DFT results

* CeCuHf2N4 (space group Cmcm): HSE06 electronic density of states near the Fermi level (within about 0.4 eV) 0.102 states/eV per atom, spin polarisation in the vicinity of the Fermi level 51.39 %, largest atomic spin magnetic moment 0.748 Bohr magnetons
* Ti₂NbMoSe₈ (space group Cm): r2SCAN electronic density of states near the Fermi level (within about 0.4 eV) 0.455 states/eV per atom, spin polarisation in the vicinity of the Fermi level 17.83 %, largest atomic spin magnetic moment 0.456 Bohr magnetons
* La₂Y₃PdPt (space group P-1), +0.75% biaxial strain in the (001) plane: vdW-DF-cx electronic density of states near the Fermi level (within about 0.4 eV) 1.205 states/eV per atom
* MgZrIrCo (space group P-43m): r2SCAN electronic density of states near the Fermi level (within about 0.4 eV) 0.445 states/eV per atom, spin polarisation in the vicinity of the Fermi level -23.09 %, largest atomic spin magnetic moment 1.318 Bohr magnetons
* ScFeSb (space group P63mc), no spin: r2SCAN electronic density of states near the Fermi level (within about 0.4 eV) 0.914 states/eV per atom
* NbW₃Se₇Te (space group P3m1): optB88-vdW electronic density of states near the Fermi level (within about 0.4 eV) 0.265 states/eV per atom
* Sc₂CrNi₉ (space group P4/mmm), on the lattice of Sc2CrPt9: r2SCAN electronic density of states near the Fermi level (within about 0.4 eV) 1.081 states/eV per atom, spin polarisation in the vicinity of the Fermi level -20.79 %, largest atomic spin magnetic moment 3.481 Bohr magnetons
* Sc3HfCo4 (space group Pmmm), no spin: GAM electronic density of states near the Fermi level (within about 0.4 eV) 0.688 states/eV per atom
* Ag₁₂Sn₃Au (space group Fmm2): r2SCAN (remark: doubtful: the average over energy may be far from the value at the Fermi level itself, and can even change the other way) electronic density of states near the Fermi level (within about 0.4 eV) 0.280 states/eV per atom
* TaWSi₄ (space group P4/nmm): r2SCAN electronic density of states near the Fermi level (within about 0.4 eV) 0.198 states/eV per atom
* Au₈In₂Bi (space group P-1), -0.8% biaxial strain in the (100) plane: PBEsol electronic density of states near the Fermi level (within about 0.4 eV) 0.315 states/eV per atom, E(ε) − E(0) 0.788 meV per atom, mean in-plane stress (negative in compression) -0.758 GPa
* Zr₃PdSi₃ (space group C2/m), +4.5% biaxial strain in the (001) plane: PBEsol electronic density of states near the Fermi level (within about 0.4 eV) 0.478 states/eV per atom, E(ε) − E(0) 57.41 meV per atom, mean in-plane stress (negative in compression) 11.20 GPa